Simulation summary

formula, symmetry, case, method, remark, result
additional indium atom in the amorphous Si2N2O matrix, -, "q = +1 e, Fermi level in mid-gap, arithmetic mean over the global-minimum sites of the cells", r2SCAN, not checked against measurements; a learned potential made the glass, solution energy (against bulk In) 1.25 eV; solution energy (against a free In atom) -1.15 eV
fluorosilicate glass (SiOF) with 7 atomic percent fluorine (model composition Si36F8O68), -, "one HCl molecule, deepest energy well in a single cell, centered 2.9 Å from the closest atom of the undisturbed matrix, with a closest contact of 2.32 Å between H and F", r2SCAN+rVV10, not checked against measurements; the glass is a bond-switching model, "solution energy (from the free gas, negative if bound) -0.42 eV; zero-point correction to the solution energy 0.03 eV"
titanium(III) nitride, Fm-3m, "F interstitial defect, ground-state configuration, F adjacent to 4 Ti and 4 N, for HF reacting to give dissolved F and free H2", r2SCAN+rVV10 on rescaled r2SCAN geometries, not checked against measurements, solution energy (without zero-point energy) 5.12 eV; solution energy (with zero-point energy from r2SCAN) 5.11 eV
wolfram, Im-3m, substitutional Cu, PBEsol on r2SCAN geometries, not checked against measurements, solution energy (against bulk Cu) 1.43 eV
TiAl3, I4/mmm, "W on Ti's site, rich limits set by the pure elements or spontaneous vacancies, ignoring other compounds", r2SCAN, not checked against measurements, "solution energy (Ti-rich, W from bulk W) 0.70 eV; solution energy (Al-rich, W from bulk W) -1.04 eV"
interstitial Sn in a-SiCN:H with 39 at.% H, -, "q = +2 e, Fermi level in mid-gap, arithmetic mean over the global-minimum sites of the cells", r2SCAN, not checked against measurements; the glass is a bond-switching model; the glass settled further in some cells, solution energy (against bulk Sn) 3.51 eV; solution energy (against a free Sn atom) 0.38 eV
AlTiN2, I4_1/amd, "Co interstitial defect, chemically ordered alloy", optB86b-vdW on r2SCAN geometries, not checked against measurements, solution energy (against bulk Co) 5.91 eV
niobium subnitride, P-31m, "Al dopant on a Nb site, chemical potentials bounded by the elemental phases or spontaneous vacancy formation, competing compounds not considered", PBEsol on r2SCAN geometries, not checked against measurements, "solution energy (Nb-rich, Al from bulk Al) 1.31 eV; solution energy (N-rich, Al from bulk Al) -0.30 eV"
H-free a-SiO_xC_y with 9 at.% C (cell composition Si42C10O64), -, "one H2O molecule, deepest energy well in a single cell, centered 2.31 Å from the closest atom of the undisturbed matrix, with a closest contact of 1.82 Å between H and O", rev-vdW-DF2 on r2SCAN+rVV10 geometries, "not checked against measurements; the glass is a bond-switching model; for the intact gas, which may also react with the glass", "solution energy (from the free gas, negative if bound) -0.74 eV"
copper dialuminide, I4/mcm, "Sn dopant on a Cu site, chemical potentials bounded by the elemental phases or spontaneous vacancy formation, competing compounds not considered", r2SCAN, not checked against measurements, "solution energy (Cu-rich, Sn from bulk Sn) 2.24 eV; solution energy (Al-rich, Sn from bulk Sn) 1.76 eV"
"amorphous C96H54 (a-C:H, [H] = 36 at.%)", -, "one CO molecule, deepest energy well in a single cell, centered 2.9 Å from the closest atom of the undisturbed matrix, with a closest contact of 2.68 Å between C and H", r2SCAN on r2SCAN+rVV10 geometries, "not checked against measurements; the glass is a bond-switching model; for the intact gas, which may also react with the glass", "solution energy (from the free gas, negative if bound) -0.12 eV"
an extra Sc atom in amorphous Si3N4, -, "charge +1, Fermi level at mid-gap, mean over cells' lowest sites", DD-PBE0 on r2SCAN geometries, not checked against measurements; a learned potential made the glass; the guest binds to a flaw of the glass in some cells; the glass settled further in some cells, solution energy (against a free Sc atom) -5.71 eV